Simulation summary

optB88-vdW//r²SCAN+rVV10 predicts that the reaction [C2H3O2]* + Hf(NMe2)4 → NMe2* + [C2H3O2]Hf(NMe2)3* (Hf(NMe2)4 = tetrakis(dimethylamido)hafnium) at a full inhibitor layer of acetic acid (bound by AcOH → C2H3O2* + ½ H2; 6.8 per nm²) on Co(0001) (clean surface) (1.47 nm² supercell) (remark: not checked against measurements; from a constrained structure, not a true saddle) has a saddle-point energy relative to the isolated reactants of 2.23 eV and an activation barrier from the adsorbed state of 3.04 eV.